{"formula": "dehydrated amorphous SiO2 surface exposing strained silicon atoms and bearing 1.4 free OH groups per square nanometer", "case": "surface O atom (bonded to Si, and to Hf of the adsorbate; 0.9 Å below the adsorbate-free surface's top heavy atom; one of 3 alike) beside reacted Hf(NEtMe)4 (split into C6H16HfN2 (on O and Si) and 2 × C3H8N (on Si)), coverage = 0.69/nm2", "xc": "r2SCAN ΔSCF on r2SCAN+rVV10 geometries", "remark": "its lab check passed, but had no case like this; one small patch, and a learned potential made the glass; the surface is metastable, as it has a lower form; other products may be lower", "O 1s binding energy (referenced to the vacuum level of the adsorbate-free surface, calibrated to one measured line) [eV]": 536.30, "O 1s chemical shift referenced to the substrate's own O 1s line [eV]": -1.87, "initial-state O 1s chemical shift referenced to the substrate signal [eV]": -1.10, "final-state term of ΔEB(O 1s) relative to the substrate peak [eV]": -0.77}